Simulation summary

Task: estimate the HSE06 result for oxygen interstitial close to the amorphous Al2O3/amorphous SiO2 interface (at a depth of 2.0 Å in amorphous Al2O3 from interface 1, bonded to 1 Al + 1 O for q = +1 and to 3 Al for q = -2) (remark: one site in one model; the glass itself may hold the carrier; includes a wider rearrangement of the stack; not converged with the cell's size; this method missed its lab check; includes rebonding).
Answer: vertical charge transition level above the VBM of amorphous Al2O3 (charge +1 → 0) 3.36 eV, relaxation energy after the vertical transition from charge +1 to 0 2.67 eV and ΔQ between the relaxed geometries of charge states +1 and 0 16.2 amu^½ Å